Calculated properties

trigonal PoTe2 in #164 by r²SCAN+rVV10 => volume 35 Å³ per atom
NaCuHf2Se5 in Cmcm by HSE06 => magnetization M 0.0 Bohr magnetons per atom